At the r2SCAN on HSE06 geometries level, the point defect Br$_\text{O}$ in cubic indium oxide (charge +2, spin 1/2, about C1 symmetry, nucleus: Br with 1 O at 2.36 Å and 4 In at 2.48 to 2.97 Å, part of the defect, 2.36 Å from the atom with the most spin) (remark: the isotropic part lacks core polarization; in a test radical the isotropic part was over 25% off the all-electron value) shows an A$_{iso}$(⁷⁹Br) of 423 MHz and an anisotropic ⁷⁹Br hyperfine constant b (A∥ = a + 2b) of 211 MHz.